Calculated properties

crystal, symmetry, system, theory, remark, result
K2PBr5, I4mm, on the lattice of K2PCl5, DFT (r2SCAN), -, direction-averaged optical dielectric constant 4.058; long-wavelength refractive index n_∞ averaged over polarisation directions 2.014; n_e − n_o -0.289
hexagonal magnesium iridium palladium germanide Mg₄IrPdGe₂, P-6m2, -, DFT (PBEsol), -, cell volume per atom 17.3 Å³/atom
tetragonal HfZrInAl intermetallic, P4mm, lattice parameters set to HfTiInAl values, WC+SOC, -, mean density of states in a window of roughly ±0.2 eV centred on E_F 0.694 states/eV per atom; average Fermi velocity 4.086 10⁵ m/s
orthorhombic TaNi₅ intermetallic, Cmmm, -2.25% (001) biaxial strain, HISS, -, calculated bandgap energy 0.00 eV
rhombohedral magnesium yttrium tin oxide MgY₂SnO₆, R-3, -, DFT (LDA), -, Debye temperature derived from elastic moduli 487.2 K
trigonal IrTeCl, P3m1, -, rMGGAC, -, calculated min. direct gap 2.076 eV
MgPbBeSnTe4, P2/m, -, PET-MAD-S 1.6 (machine-learned potential), without LO-TO splitting, highest phonon wavenumber at q = 0 (without LO–TO splitting) 216 1/cm
cubic calcium cadmium fluoride Ca₃CdF₈, Pm-3m, -, DFT (r2SCAN), -, transverse elastic wave velocity in the polycrystal 3.248 km s⁻¹; Debye temperature derived from elastic moduli 455.1 K